First-principles data

Task: estimate the r2SCAN+SOC result for Pb3Si2C3 (space group Fmm2).
Answer: cell volume per atom 20 Å^3/atom